First-principles data

Nb<sub>3</sub>Rh in Pm-3n, r2SCAN structure
functional: hybrid DFT (HSE06)
mean Fermi velocity: 6.00 ×10⁵ m/s

gas-phase dissociative electron attachment e⁻ + GeMe3(NCO) → GeMe2(NCO)⁻ + CH3
functional: B2GP-PLYP-D3(BJ)//ωB97X-D3(BJ)
remark: not checked against measurements
thermochemical threshold energy at 0 K: 1.33 eV